Within r2SCAN, cubic Ag1 La1 Y1 Zn1 [F-43m, no. 216] is found to have a N(E) within ~0.2 eV of EF of 0.782 states/eV per atom and an average Fermi velocity of 3.889 10⁵ m/s.
Within r2SCAN, tetragonal Ag4 B1 Cu2 Sc2 [I4/mmm, no. 139] (constrained to the Sc2Rh4Cu2B lattice) is found to have a N(E) within ~0.2 eV of EF of 0.628 states/eV per atom.